First-principles data

Task: estimate the rev-vdW-DF2 result for CH<sub>3</sub>C(CH<sub>2</sub>)C(CH<sub>3</sub>)CH<sub>3</sub> on Ru(0001).
Answer: net Bader charge on the adsorbate -0.25 e, work function change on adsorption (one adsorbate per 1.02 nm²) -1.09 eV and highest harmonic wavenumber of the adsorbate 3080 cm-1